| Crystal | Symmetry | Case | Functional | Result |
|---|---|---|---|---|
| ordered Zn2Sn0.5Si0.5O4 | F-43m, No. 216 | applied [110]–[001] shear of +3.6% | HSEsol | calculated energy gap 3.13 eV |
| alpha-germanium telluride | R3m, No. 160 | - | revPBE | calculated minimum direct band gap 0.862 eV |